DFT results

At the r²SCAN+D3(BJ) level, trigonal SnPtS2Se2 (P-3m1) (under biaxial strain of -2% in the (0001) plane) shows a strain component in the direction normal to (0001) of 2.750 %. At the r²SCAN level, GaAl4PSb4 (R3m) (+3% biaxial strain in the (0001) plane) shows a strain component in the direction normal to (0001) of -1.401 %. At the r²SCAN level, Pt3CuAl2 (P3m1) (+1.2% biaxial strain in the (0001) plane) shows a strain component in the direction normal to (0001) of -0.975 %. According to HSE, rhombohedral ordered Sc0.6Al0.4N (R-3m) (under biaxial strain of +1% in the (0001) plane) has a strain component in the direction normal to (0001) of -0.348 %. According to r²SCAN, rhombohedral Ba2NF (R-3m) (under biaxial strain of +1.6% in the (0001) plane) has a strain component in the direction normal to (0001) of -1.571 %. According to HSE, rhombohedral magnesium cyanamide (R-3m) (under biaxial strain of +2.25% in the (0001) plane) has a strain component in the direction normal to (0001) of -0.670 %. According to r²SCAN, rhombohedral ordered In0.25Ga0.75As0.25Sb0.75 (R3m) (under biaxial strain of -3% in the (0001) plane) has a strain component in the direction normal to (0001) of 1.485 %. According to r²SCAN, trigonal ordered Cs1.5Na0.5Mo0.5W0.5O4 (P3m1) (under biaxial strain of -1% in the (0001) plane) has a strain component in the direction normal to (0001) of 0.258 %. At the r²SCAN level, hafnium lead carbide MAX phase (under biaxial strain of -0.75% in the (0001) plane) shows a strain component in the direction normal to (0001) of 0.462 %. According to HSE, rhombohedral cesium lead tribromide (R-3c) (under biaxial strain of +3% in the (0001) plane) has a strain component in the direction normal to (0001) of -3.718 %. At the r²SCAN level, rhombohedral ordered Ge0.75Si0.25 (R3m) (under biaxial strain of -1% in the (0001) plane) shows a strain component in the direction normal to (0001) of 0.341 %. At the r²SCAN level, trigonal ordered AlAs0.5Sb0.5 (P3m1) (under biaxial strain of +1% in the (0001) plane) shows a strain component in the direction normal to (0001) of -0.415 %. According to rVV10, VSnS2Se2 (P-3m1) (+2% biaxial strain in the (0001) plane) has a strain component in the direction normal to (0001) of -2.349 %. At the r²SCAN level, rhombohedral ordered Mg0.4Cd0.6S0.2Se0.8 (R3m) (under biaxial strain of +1.5% in the (0001) plane) shows a strain component in the direction normal to (0001) of -1.239 %. According to r²SCAN, rhombohedral ZnIn4N4S (R3m) (under biaxial strain of -1% in the (0001) plane) has a strain component in the direction normal to (0001) of 0.683 %. According to r²SCAN+D3(BJ), rhombohedral MoSTe (R3m) (under biaxial strain of +2% in the (0001) plane) has a strain component in the direction normal to (0001) of -1.176 %. At the r²SCAN level, trigonal Mg2Pd3Sb (P-3m1) (under biaxial strain of +1.2% in the (0001) plane) shows a strain component in the direction normal to (0001) of -0.795 %. According to HSE, Cd3Zn2Se2Te3 (R3m) (-1.5% biaxial strain in the (0001) plane) has a strain component in the direction normal to (0001) of 1.082 %. According to r²SCAN+D3(BJ), rhombohedral indium monosulfide (R3m) (under biaxial strain of -3.6% in the (0001) plane) has a strain component in the direction normal to (0001) of 2.583 %. According to r²SCAN, rhombohedral ordered In0.8Ga0.2P0.2As0.8 (R3m) (under biaxial strain of +1.5% in the (0001) plane) has a strain component in the direction normal to (0001) of -0.814 %. At the r²SCAN level, hexagonal ThTlInF6 (P-6) (under biaxial strain of +1.5% in the (0001) plane) shows a strain component in the direction normal to (0001) of -0.760 %. At the r²SCAN+rVV10 level, rhombohedral boron nitride (under biaxial strain of +1% in the (0001) plane) shows a strain component in the direction normal to (0001) of 0.061 %. At the r²SCAN level, hexagonal CdHOBr (P6_3mc) (under biaxial strain of +4.5% in the (0001) plane) shows a strain component in the direction normal to (0001) of -5.895 %. At the r²SCAN level, Sn2GeSi (R3m) (-1.5% biaxial strain in the (0001) plane) shows a strain component in the direction normal to (0001) of 0.647 %.